DFT results

At the PBEsol level, Co2Mo (Immm) ((001) biaxial strain, ε = +1%) shows a net spin moment of 0.35 μ_B/atom. According to PBEsol, Co2Gd2GeSi5 (Amm2) has a net spin moment of 1.37 μ_B/atom. At the HSE06 level, Mn2ScSi2 (I4/mmm) shows a net spin moment of 1.53 μ_B/atom. According to HISS, C2FeN2S2 (C2/m) (remark: not the ground state) has a net spin moment of 0.57 μ_B/atom. At the AM05+SOC level, TiCrNiAl (F-43m) (-1.2% uniaxial strain along [001]) shows a net spin moment of 0.39 μ_B/atom. According to r²SCAN, Al3FeTiZr (R3m) (remark: doubtful) has a net spin moment of 0.24 μ_B/atom. According to HISS, Mn4S3Se (Cm) (constrained to the Cd4S3Se lattice) has a net spin moment of 2.50 μ_B/atom. According to SCAN, SrMn2C2 (I4/mmm) has a net spin moment of 0.82 μ_B/atom. According to r²SCAN, LiPd2Ni9 (P-3m1) (on the lattice of LiPd2Cu9) has a net spin moment of 0.60 μ_B/atom. According to AM05, AsFeOSi (P4mm) (remark: not the ground state) has a net spin moment of 0.00 μ_B/atom. Experiment gives Ni (Fm-3m) a saturation moment per atom of 0.616 μB (near 0 K). According to r2SCAN+rVV10, hcp Ni has a net spin moment of 0.69 μ_B/atom. According to rev-vdW-DF2, Be3Fe (P4/mmm) (ε_[110] = +1.6%, uniaxial) (remark: not the ground state) has a net spin moment of 0.00 μ_B/atom.